Task: estimate the r2SCAN result for a neutral Mg-on-Pt antisite in MgPtAl5 in P4/mmm (28-atom cell, from the pure elements).
Answer: defect formation energy 4.7 eV

Task: estimate the SevenNet-l3i5 (machine-learned potential) result for a neutral oxygen interstitial defect (O_i) in Ga5N2As3 in #5 (pure-element reservoirs, 30-atom supercell).
Answer: defect formation energy -1.1 eV

Task: estimate the SevenNet-l3i5 (machine-learned potential) result for a neutral yttrium-on-platinum antisite defect (Y_Pt) (4-fold site) in Pt3CrY2Si4 in #115 (pure-element reservoirs, 30-atom supercell).
Answer: defect formation energy 3.2 eV

Q: What does MACE-MPA-0 (machine-learned potential) give for a neutral Sb vacancy in La2AsSb in P63/mmc (32-atom cell, from the pure elements)?
A: The defect formation energy is 2.1 eV.

Task: estimate the LDA result for a neutral scandium vacancy defect (Vac_Sc) in Ga3NiSc3Si2 in #157 (pure-element reservoirs, 27-atom supercell) (remark: doubtful: it includes the strain energy of another functional's geometry).
Answer: defect formation energy 3.1 eV

Task: estimate the HSE06 result for a neutral tantalum-on-niobium antisite defect (Ta_Nb) in NbTa2TiC4 in #123 (pure-element reservoirs, 32-atom supercell) (remark: doubtful: it includes the strain energy of another functional's geometry).
Answer: defect formation energy -0.1 eV

Task: estimate the r2SCAN result for a neutral Hg-on-Zn antisite in CdHg2ZnTe4 in P-4m2 (32-atom cell, from the pure elements).
Answer: defect formation energy 0.7 eV

Q: What does r2SCAN give for a neutral nitrogen-on-arsenic antisite defect (N_As) in AlIn2N2As in #44 (pure-element reservoirs, 30-atom supercell)?
A: The defect formation energy is -0.1 eV.

Task: estimate the r2SCAN+SOC result for a neutral nitrogen interstitial defect (N_i) in Y4LaSe5 in #166 (pure-element reservoirs, 30-atom supercell) (remark: doubtful: it includes the strain energy of another functional's geometry).
Answer: defect formation energy -1.5 eV

Task: estimate the PBEsol result for a neutral rhodium vacancy defect (Vac_Rh) in Rh3Ru in #221 (supercell size: 32 atoms, chemical potential limit: Rh-rich).
Answer: defect formation energy 2.4 eV

Task: estimate the PBEsol result for a neutral fluorine interstitial defect (F_i) in Co2As2O7 in #1 (pure-element reservoirs, 33-atom supercell) (remark: not the ground state).
Answer: defect formation energy -2.0 eV

Q: What does PBEsol give for a neutral magnesium self-interstitial (Mg_i) in Al3Mg9Ba in #2 (pure-element reservoirs, 26-atom supercell)?
A: The defect formation energy is 1.5 eV.